{"compound": "Ti₃ZnC", "space_group": "R3̄m", "method": "r2SCAN meta-GGA", "density of states within about 0.4 eV of the Fermi level [states/eV per atom]": 0.568}
{"compound": "TaIrSi", "space_group": "Pnma", "system": "neutral C interstitial, 24-atom supercell, referenced to the pure elements", "method": "MACE-MPA-0 (machine-learned potential)", "defect formation energy [eV]": 1.78}
{"compound": "Mg₃Y₃AuAgCu", "space_group": "P3", "system": "neutral interstitial Ag, 27-atom supercell, referenced to the pure elements", "method": "MACE-MPA-0 (machine-learned potential)", "defect formation energy [eV]": 1.20}
{"compound": "Rh₅Sn₃", "space_group": "Cmmm", "system": "Sb-on-Sn substitution (8-fold site), 1/12 substitution", "method": "r2SCAN meta-GGA", "lattice constant a [Å]": 7.328, "lattice constant b [Å]": 8.440, "lattice constant c [Å]": 4.138, "mean distance from the doped site to its 8 nearest neighbours [Å]": 2.671, "change in volume per atom [%]": 0.171}
{"compound": "rock-salt HfC", "system": "Pt-on-Hf substitution, 1/16 substitution", "method": "HSE06 hybrid DFT", "density of states within about 0.4 eV of the Fermi level [states/eV per atom]": 0.088}
{"compound": "Zr₃CoGe₂", "space_group": "Pnma", "method": "vdW-DF-cx", "remark": "doubtful: it includes the strain energy of another functional's geometry", "energy of formation [eV per atom]": -0.76}
{"compound": "Sc2AlN3", "system": "(100) film, about 11 Å thick ({211} on the underlying cubic axes), with In for the outermost Sc", "method": "DFT (PBEsol)", "theoretical band gap [eV]": 0.00}
{"compound": "AuAlSe₂", "space_group": "C2/m", "method": "DFT-LDA", "volume [Å³ per atom]": 22.0}